Calculated properties

At the HSE06 level, the Zr-H pair (Zr_Al–H_i) in alpha-Al2O3 (R-3c) (charge -2, spin 1, about C3 symmetry, nucleus: Al with 1 H at 1.61 Å and 6 O at 1.88 to 2.15 Å, 3.4 Å from the atom with the most spin) (remark: the isotropic part lacks core polarization) shows a smallest-magnitude principal component of A(²⁷Al) of -5.48 MHz, a ²⁷Al principal hyperfine constant Aii (middle in magnitude) of -5.48 MHz and a principal ²⁷Al hyperfine coupling of largest magnitude of -5.70 MHz.

At the HSE06 level, the C-Li pair (C_N–Li_Al) in wurtzite AlN (P63mc) (charge -2, spin 1/2, about C3v symmetry, nucleus: Al with 4 N at 1.90 to 1.94 Å, 2.8 Å from the atom with the most spin) (remark: the isotropic part lacks core polarization) shows a smallest-magnitude principal component of A(²⁷Al) of -6.70 MHz, a ²⁷Al principal hyperfine constant Aii (middle in magnitude) of -9.32 MHz and a principal ²⁷Al hyperfine coupling of largest magnitude of -9.32 MHz.